Simulation summary

## Pd2HfIn (space group P4/mmm)
r2SCAN meta-GGA results
interband imaginary permittivity ε″ at 3 eV: 9.7
interband imaginary permittivity ε″ at 5 eV: 12

## Pd4Zn3In2 (space group C2/m)
r2SCAN meta-GGA results
interband imaginary permittivity ε″ at 3 eV: 9.0
interband imaginary permittivity ε″ at 5 eV: 7.2

## Y3GaTe2 (space group Immm)
r2SCAN+rVV10 results
interband imaginary permittivity ε″ at 3 eV: 8.1
interband imaginary permittivity ε″ at 5 eV: 6.9

## SrCa2Cu9 (space group R-3m)
r2SCAN meta-GGA results
interband imaginary permittivity ε″ at 0.5 eV: 112
interband imaginary permittivity ε″ at 0.75 eV: 73
interband imaginary permittivity ε″ at 1 eV: 33
interband imaginary permittivity ε″ at 1.25 eV: 26
interband imaginary permittivity ε″ at 1.5 eV: 14
interband imaginary permittivity ε″ at 2 eV: 8.0

## TaMnCoIr (space group Pmmm)
r2SCAN meta-GGA results
interband imaginary permittivity ε″ at 0.5 eV: 18
interband imaginary permittivity ε″ at 0.75 eV: 16
interband imaginary permittivity ε″ at 1 eV: 20
interband imaginary permittivity ε″ at 1.25 eV: 24
interband imaginary permittivity ε″ at 1.5 eV: 21
interband imaginary permittivity ε″ at 2 eV: 20

## La2MgSb4 (space group P-4m2)
r2SCAN+rVV10 results
interband imaginary permittivity ε″ at 3 eV: 15
interband imaginary permittivity ε″ at 5 eV: 8.4

## LaZn2Si2 (space group P4/mmm)
r2SCAN meta-GGA results
interband imaginary permittivity ε″ at 3 eV: 19
interband imaginary permittivity ε″ at 5 eV: 9.4

## CoAl2 (space group P4/mmm)
r2SCAN meta-GGA results
interband imaginary permittivity ε″ at 0.5 eV: 2.7
interband imaginary permittivity ε″ at 0.75 eV: 4.5
interband imaginary permittivity ε″ at 1 eV: 7.2
interband imaginary permittivity ε″ at 1.25 eV: 8.2
interband imaginary permittivity ε″ at 1.5 eV: 4.7
interband imaginary permittivity ε″ at 2 eV: 5.3

## La4PdIn12 (space group Im-3m)
r2SCAN meta-GGA results
interband imaginary permittivity ε″ at 3 eV: 8.8
interband imaginary permittivity ε″ at 5 eV: 8.4

## Sc3CoNi2 (space group P4/mmm)
r2SCAN meta-GGA results
interband imaginary permittivity ε″ at 0.5 eV: 13
interband imaginary permittivity ε″ at 0.75 eV: 14
interband imaginary permittivity ε″ at 1 eV: 17
interband imaginary permittivity ε″ at 1.25 eV: 19
interband imaginary permittivity ε″ at 1.5 eV: 13
interband imaginary permittivity ε″ at 2 eV: 9.3

## LaAgZnGe2 (space group I-4m2)
r2SCAN meta-GGA results
interband imaginary permittivity ε″ at 3 eV: 17
interband imaginary permittivity ε″ at 5 eV: 9.3

## CaLaY2Ru (space group P4/mmm)
r2SCAN meta-GGA results
interband imaginary permittivity ε″ at 0.5 eV: 64
interband imaginary permittivity ε″ at 0.75 eV: 40
interband imaginary permittivity ε″ at 1 eV: 29
interband imaginary permittivity ε″ at 1.25 eV: 24
interband imaginary permittivity ε″ at 1.5 eV: 21
interband imaginary permittivity ε″ at 2 eV: 14

## BaScNi4P4 (space group P4/mmm)
r2SCAN meta-GGA results
interband imaginary permittivity ε″ at 0.5 eV: 47
interband imaginary permittivity ε″ at 0.75 eV: 39
interband imaginary permittivity ε″ at 1 eV: 25
interband imaginary permittivity ε″ at 1.25 eV: 21
interband imaginary permittivity ε″ at 1.5 eV: 12
interband imaginary permittivity ε″ at 2 eV: 7.4

## Sr2AgGa (space group P4/mmm)
r2SCAN meta-GGA results
interband imaginary permittivity ε″ at 3 eV: 5.5
interband imaginary permittivity ε″ at 5 eV: 3.9

## LaPt3Al2 (space group Cmcm)
r2SCAN meta-GGA results
interband imaginary permittivity ε″ at 3 eV: 14
interband imaginary permittivity ε″ at 5 eV: 6.9

## Sc2Cu2Al (space group P4/mbm)
r2SCAN meta-GGA results
interband imaginary permittivity ε″ at 3 eV: 9.0
interband imaginary permittivity ε″ at 5 eV: 7.9

## SrCaAu2P2 (space group P-3m1)
r2SCAN meta-GGA results
interband imaginary permittivity ε″ at 3 eV: 13
interband imaginary permittivity ε″ at 5 eV: 7.0

## Ti2BiN (space group P63/mmc)
r2SCAN meta-GGA results
interband imaginary permittivity ε″ at 0.5 eV: 41
interband imaginary permittivity ε″ at 0.75 eV: 41
interband imaginary permittivity ε″ at 1 eV: 47
interband imaginary permittivity ε″ at 1.25 eV: 37
interband imaginary permittivity ε″ at 1.5 eV: 26
interband imaginary permittivity ε″ at 2 eV: 17

## ReTc (space group P-6m2)
r2SCAN meta-GGA results
interband imaginary permittivity ε″ at 0.5 eV: 136
interband imaginary permittivity ε″ at 0.75 eV: 68
interband imaginary permittivity ε″ at 1 eV: 39
interband imaginary permittivity ε″ at 1.25 eV: 29
interband imaginary permittivity ε″ at 1.5 eV: 28
interband imaginary permittivity ε″ at 2 eV: 29

## Ti2NiIrCu2Ga2 (space group P-4m2)
r2SCAN meta-GGA results
interband imaginary permittivity ε″ at 0.5 eV: 18
interband imaginary permittivity ε″ at 0.75 eV: 19
interband imaginary permittivity ε″ at 1 eV: 30
interband imaginary permittivity ε″ at 1.25 eV: 24
interband imaginary permittivity ε″ at 1.5 eV: 21
interband imaginary permittivity ε″ at 2 eV: 22

## Ba4Pt3Ga (space group Pmm2)
r2SCAN meta-GGA results
interband imaginary permittivity ε″ at 3 eV: 11
interband imaginary permittivity ε″ at 5 eV: 4.4

## Fe5Co3 (space group Cmmm)
r2SCAN meta-GGA results
interband imaginary permittivity ε″ at 0.5 eV: 20
interband imaginary permittivity ε″ at 0.75 eV: 36
interband imaginary permittivity ε″ at 1 eV: 33
interband imaginary permittivity ε″ at 1.25 eV: 22
interband imaginary permittivity ε″ at 1.5 eV: 21
interband imaginary permittivity ε″ at 2 eV: 19

## Mo2AlC MAX phase (space group P63/mmc)
r2SCAN meta-GGA results
interband imaginary permittivity ε″ at 3 eV: 19
interband imaginary permittivity ε″ at 5 eV: 9.5

## SrZn2Bi2 (space group I4/mmm)
r2SCAN+rVV10 results
interband imaginary permittivity ε″ at 0.5 eV: 15
interband imaginary permittivity ε″ at 0.75 eV: 16
interband imaginary permittivity ε″ at 1 eV: 14
interband imaginary permittivity ε″ at 1.25 eV: 8.5
interband imaginary permittivity ε″ at 1.5 eV: 10
interband imaginary permittivity ε″ at 2 eV: 19